[r2SCAN+SOC] Pt2CuZn [I4/mmm], Zn_Pt^0 center, 32-atom supercell: density of states within about 0.4 eV of the Fermi level = 0.361 states/eV per atom
[rVV10] FeSi-type PdAl, Ge_Pd center, substitution level 1/16: density of states within about 0.4 eV of the Fermi level = 0.218 states/eV per atom
[DFT (r2SCAN)] RuNi4Al5 [P4/mmm]: density of states within about 0.4 eV of the Fermi level = 0.431 states/eV per atom
[hybrid DFT (HSE06)] Sc4O [C2/c], Mo_Sc center (14-fold site), substitution level 1/24: density of states within about 0.4 eV of the Fermi level = 0.497 states/eV per atom, spin polarisation near the Fermi level = -29.00 %, net spin moment of the cell = 12.1 μB, largest spin moment on one atom = 0.677 μB
[DFT-PBEsol] L10 NiFe [P4/mmm], Ge_Ni center, 25% Ge doping: density of states within about 0.4 eV of the Fermi level = 0.872 states/eV per atom, spin polarisation near the Fermi level = -36.77 %, net spin moment of the cell = 10.94 μB, largest spin moment on one atom = 2.392 μB
[HISS] PtPS [P213], Br substituting for S, 1 in 16: density of states within about 0.4 eV of the Fermi level = 0.344 states/eV per atom
[hybrid DFT (HSE06)] Si3C [Cmcm], neutral O interstitial, 32-atom cell: density of states within about 0.4 eV of the Fermi level = 0.035 states/eV per atom
[OFR2] Zn2Mo3O8 [P63mc] (remark: doubtful: this method may have relaxed the cell to another structure than the given one): density of states within about 0.4 eV of the Fermi level = 0.086 states/eV per atom
[hybrid DFT (HSE06)] Ba2CaRuO6 [I4/m], neutral Ba vacancy, 30-atom cell (remark: not the ground state): density of states within about 0.4 eV of the Fermi level = 0.071 states/eV per atom, spin polarisation near the Fermi level = 84.44 %, net spin moment of the cell = 4 μB, largest spin moment on one atom = 1.149 μB
[r2SCAN+D3(BJ)-ATM] CaSc2Zr3N6 [P-1], H_i^0 center, 36-atom supercell: density of states within about 0.4 eV of the Fermi level = 0.175 states/eV per atom
[optB86b-vdW] NiAs-type aluminum monophosphide [P6_3/mmc]: density of states within about 0.4 eV of the Fermi level = 0.188 states/eV per atom
[HSE12s] Ti9Sc2Al25 [C2], two widely spaced dopants: density of states within about 0.4 eV of the Fermi level = 0.434 states/eV per atom
[hybrid DFT (HSE06)] Zr4NbCN4 [R-3m], Nb_Zr^0 center (next to 3 C and 3 N), 30-atom supercell: density of states within about 0.4 eV of the Fermi level = 0.276 states/eV per atom
[DFT-PBEsol] Al3GaN2PSb [Amm2]: density of states within about 0.4 eV of the Fermi level = 0.195 states/eV per atom, energy of mixing from Ga4N2PSb and Al4N2PSb in the Amm2 structure = -1.167 meV/atom
[DFT-PBEsol] Sr2Au3Ga4Sb [C222], Li substituting for Ga (site 2 of 3), 1 in 12: density of states within about 0.4 eV of the Fermi level = 0.410 states/eV per atom
[r2SCAN+SOC] PdCuIn4 [I422], V_Pd^0 center, 24-atom supercell (remark: doubtful): density of states within about 0.4 eV of the Fermi level = 0.370 states/eV per atom